Formula & Theory & Lattice parameter a [Å] & ρ$_{calc}$ [g/cm³] & Average nearest-neighbor distance [Å] & observed \\
\hline
normal spinel iron orthotitanate & DFT (PBEsol) & 8.394 & 5.021 & 1.909 & a = 8.5 Å (spinel), density 4.78 g/cm³ (ulvöspinel) \\